Calculated properties

According to r2SCAN, ordered Ba0.25Ca0.75O [Cmmm] has a lowest optical phonon at the zone centre (negative if imaginary) of 97.04 cm⁻¹, a mean electronic relative permittivity of 3.692 and a long-wavelength refractive index (mean over directions) of 1.921. According to HSE06, BaRhZn2 [R-3m] has a lowest optical phonon at the zone centre (negative if imaginary) of 46.49 cm⁻¹. According to r2SCAN, ordered In0.4Al0.6P0.8Sb0.2 [R3m] (+2% biaxial strain in the (11-20) plane, other dimensions held) has a lowest optical phonon at the zone centre (negative if imaginary) of 44.50 cm⁻¹. In the lab, unstrained ZnO (P63mc) shows an electronic permittivity of 3.7. In the lab, unstrained ZnO (zincite, P63mc) shows a refractive index of 2 and a size of the birefringence of 0.016 (at 589 nm, natural crystal, 99.63% ZnO). According to r²SCAN+D4, rock-salt ZnO (-1% uniaxial strain along [111]) has a lowest optical phonon at the zone centre (negative if imaginary) of 248.8 cm⁻¹, a mean electronic relative permittivity of 4.731, a long-wavelength refractive index (mean over directions) of 2.175 and a birefringence (extraordinary less ordinary index) of -0.010. At the r2SCAN level, wolframite-type NiMoO4 [P2/c] (-3% biaxial strain in the (001) plane) (remark: not the ground state) shows a lowest optical phonon at the zone centre (negative if imaginary) of 103.7 cm⁻¹. At the PBEsol level, BeZn4Se3Te2 [Imm2] (-1.5% uniaxial strain along [010]) shows a lowest optical phonon at the zone centre (negative if imaginary) of 44.26 cm⁻¹. At the PBEsol level, Ba2SrMn2O8 [R-3m] (+0.75% biaxial strain in the (0001) plane) shows a lowest optical phonon at the zone centre (negative if imaginary) of -59.36 cm⁻¹. According to PBEsol, PbSn4SeTe4 [I4mm] (+3% biaxial strain in the (100) plane) has a lowest optical phonon at the zone centre (negative if imaginary) of -70.13 cm⁻¹.